Computed values

At the BEEF-vdW level, Pt5PdTe6S6 (Cm) (remark: doubtful: it includes the strain energy of another functional's geometry) shows a mixing enthalpy with respect to C2/m Pt5PdS12 and C2/m Pt5PdTe12 of 52.83 meV/atom.